First-principles data

- amorphous Al2O3 with 7.2 OH per nm², band of the O-H stretch of hydrogen-bonded OH bonded to two Al (the higher in wavenumber of 2 such; one mode per cell) at the reacting site after the step O-H* + HfCl4 → O-HfCl3* + HCl, 1.1 nm² cell: rev-vdW-DF2 (remark: such values missed their lab check in r2SCAN+rVV10; one small patch, and a learned potential made the glass; other bonds also changed, which the equation doesn't show; the product may have lower forms) ω_harm 3316 cm^-1
- Be replacing Ga at the 180° (21-30) DW in wurtzite-phase GaN, kinked IDB*, kink spacing 2½ cells, migrating by kink motion, charge state -1, one defect per 87 Å² of wall: HSE06 on r2SCAN+rVV10 geometries (remark: not checked against measurements) domain-wall propagation barrier in the absence of the defect, at equal wall area 1.137 eV
- Nb2O5 in the amorphous state, reaction Nb-O + NH3 → Nb-NH2 + H-O of one molecule with one Nb-O bond, site selected as typical, Nb–O distance 2.05 Å, first shell of 7 O for the attacked Nb and 2 Nb for the leaving O, Nb–O–Nb = 110°: rev-vdW-DF2 on r2SCAN+rVV10 geometries (remark: barely checked against measurements; a learned potential made the glass; other bonds change too; probably about 0.2 eV too low, to judge by coupled cluster on molecules; the search is unsure in glasses with a metal; includes the molecule's move from another atom, where it may react more easily; the attacked bond doesn't fully break) activation barrier ΔE‡ referenced to the molecule's most stable precursor state at the bond 2.04 eV
- α-cristobalite SiO2(101) with 4.9 Q³ silanols/nm², adsorbed product of the step O-VOCl2* + H2O → O-VCl2(OH)2* (earlier: VOCl3 binds at O-H and loses Cl as HCl), adsorbed at an areal density of 0.61/nm²: r2SCAN on r2SCAN+rVV10 geometries (remark: the product may have lower forms) ΔE_vac (adsorbate-covered minus adsorbate-free surface) 0.16 eV
- baddeleyite (ZrO2), Au at the Zr position (Au_Zr), charge 0, spin 1/2, about C1 symmetry, nucleus: O with 3 Zr at 2.08 to 2.18 Å and 1 O at 2.38 Å, 2.38 Å from the atom with the most spin: r2SCAN on HSE06 geometries (remark: this charge is never the stable one; in a test radical the isotropic part was over 25% off the all-electron value) isotropic hyperfine parameter a for ¹⁷O -42.8 MHz, anisotropic part b of the ¹⁷O hyperfine interaction (A∥ = a_iso + 2b) -31.8 MHz
- cubic TaC [No. 225], Be at the Ta position (Be_Ta): optB86b-vdW on r2SCAN geometries (remark: not checked against measurements) defect formation energy of dissolved Be, chemical potentials fixed by bulk Be and bulk Ta 2.84 eV
- ordered Hf0.5Zr0.5O2 [No. 2], Li at the Zr position (Li_Zr), ordered alloy, chemical potentials referenced to the elemental phases: HSE06 (remark: a hybrid suits this metal reservoir poorly; not checked against measurements) formation energy (E_F = E_g/2) 7.40 eV, preferred defect charge q with the electron chemical potential at mid-gap -3 e, energy of formation for net charge +1 with the electron chemical potential at the VBM 9.07 eV, energy of formation for net charge 0 with the electron chemical potential at the VBM 10.58 eV, energy of formation for net charge -1 with the electron chemical potential at the VBM 12.17 eV, energy of formation for net charge -3 with the electron chemical potential at the VBM 15.57 eV
- elementary step HCOOH(ad) → CHOH(ad) + O(ad) on acac-modified Ir(111) (ligand density 3.1 nm⁻²), 1.61 nm² cell, acac: acetylacetonate: r2SCAN+rVV10//rev-vdW-DF2 (remark: the same calculation in rev-vdW-DF2 missed its lab check on clean surfaces' barriers; the layer has a lower arrangement that the search missed; counts from the reactant's rearranged layer; the top may be too high, as its layer is in a higher form than the reactant's; the search may have missed a lower arrangement of the layer; it binds differently on the clean surface; the clean surface's cell may differ in width) difference in gas-referenced transition-state energy between the covered and clean surfaces (covered − clean) 0.84 eV